Simulation summary

r2SCAN meta-GGA predicts that LiCaFeAs2 (P21/c) has a magnetization M of 0.00 Bohr magnetons per atom.

r2SCAN meta-GGA gives Li2HgSnTe4 (I-4) a high-frequency dielectric constant ε_∞ (r2SCAN) of 7.28.

r2SCAN meta-GGA gives BaCdTiSe4 (I-4) a mass density of 4.72 g/cc, a signed distance to the hull of all other phases (positive above) of 84 meV/atom and a cohesion energy of 3.96 eV atom⁻¹.

r2SCAN meta-GGA predicts that La4Nb3O12(AsO4) (P-4) has an E_f of -3.21 eV atom⁻¹.

r²SCAN+rVV10, for the best-conducting or the mean polarisation gives KMg3Pt2 (P6/mmm) an energy of the lowest-lying plasmon mode for the most conducting or the mean polarization of 7.54 eV.

r2SCAN meta-GGA gives SbAsO4 (P21/c) a magnetization M of 0.00 Bohr magnetons per atom.

r²SCAN+rVV10 predicts that Ni4Bi13I6 (Immm) has a largest plasma energy ħω_p along any direction of 4.08 eV and a difference between the maximum and minimum plasma frequencies of 3.59 eV.

r2SCAN meta-GGA gives SrHfN2 (P4/nmm) (remark: without LO-TO splitting) a highest optical phonon frequency at Γ of 743 cm⁻¹.